First-principles data

Within r2SCAN meta-GGA, Hf3N4 (space group C2/m) (under biaxial strain of -2.25% in the (001) plane) is found to have a frequency of the lowest Γ-point optical mode (negative values denote imaginary frequencies) of 102.5 cm^-1.

Within HSE06 hybrid DFT, CuIn3N2S2 (space group P-4m2) is found to have a polycrystalline shear modulus in the Voigt-Reuss-Hill approximation of 38.26 GPa, an E_Hill of 101.7 GPa, an elastic modulus C11 of 167.8 GPa, an elastic modulus C12 of 51.48 GPa, an elastic modulus C13 of 83.64 GPa and an elastic modulus C33 of 123.5 GPa.

AlIn2N3 (space group Cmc21) was studied in HSE06 hybrid DFT, where its computed min. direct gap equals 2.068 eV.

ordered Ga0.5Al0.5Te (space group P-6m2) was studied in DFT-LDA (remark: doubtful: the gap is so narrow that the bands may be inverted), where its harmonic mean of the directional hole effective masses equals 0.208 m_e.

Al2Cu3IrTa2 (space group P4mm) (fixed Ta2Ru3IrAl2 cell) was studied in r2SCAN meta-GGA, where its DOS within ~0.2 eV of EF equals 0.576 states/eV per atom.

Within DFT (PBEsol), Cl3Cs2Tl (space group Immm) (under biaxial strain of +0.75% in the (001) plane) (remark: without LO-TO splitting) is found to have a highest optical phonon frequency at Γ of 129 cm^-1.

Within r2SCAN meta-GGA, R-Nb2O5 (space group C2/m) (+1% strain applied along the [010] axis) is found to have a static dielectric constant of 23. As measured, unstrained Nb2O5 (amorphous) has a static permittivity of 40.

Within vdW-DF-cx, GeHfY (space group P4/nmm) is found to have a volume of 22 Å³ per atom.

Within MACE-MPA-0 (machine-learned potential), Zr6CoSe2 (space group P-62m) is found to have a bulk elastic modulus of 143 GPa.

C6H4ClNO2 (space group P1) was studied in r2SCAN+D3(BJ) (remark: without LO-TO splitting), where its highest optical phonon frequency at Γ equals 3221 cm^-1.

FeHf4 (space group I4/m) (6 GPa) was studied in DFT (PBEsol) (remark: without LO-TO splitting), where its highest optical phonon frequency at Γ equals 186 cm^-1.

Within DFT (PBEsol), Al2LaCu (space group F-43m) (remark: doubtful: the cell is unstable against strain in DFT) is found to have an elastic modulus C11 of 108.5 GPa, an elastic modulus C12 of 57.11 GPa and an elastic modulus C44 of -18.41 GPa.

Within DFT-LDA, Ca3Pb2SnTe6 (space group C2/m) is found to have a computed band gap Eg of 0.6 eV.

Within DFT (PBEsol), BaPdZn2Al (space group Imm2) (at 2 GPa) is found to have a frequency of the lowest Γ-point optical mode (negative values denote imaginary frequencies) of 36.81 cm^-1.

F6He2MgTi (space group Fm-3m) was studied in SevenNet-l3i5 (machine-learned potential), where its polycrystalline shear modulus in the Voigt-Reuss-Hill approximation equals 38.85 GPa, its E_Hill equals 102.7 GPa, its elastic modulus C11 equals 211.4 GPa, its elastic modulus C12 equals 38.38 GPa, its elastic modulus C44 equals 21.20 GPa and its Poisson's ratio (Voigt–Reuss–Hill average) equals 0.322.

AgFeS2 (space group I-4) was studied in r2SCAN+rVV10, where its magnetic moment per atom equals 0.0 Bohr magnetons per atom.